{"formula": "Co5As", "sg": "Cmmm, no. 65", "xc": "DFT-r2SCAN", "remark": "doubtful: it relaxed to a cell whose proportions differ from the given one's by over 8%; without LO-TO splitting", "ω_max(Γ) [cm⁻¹]": 267}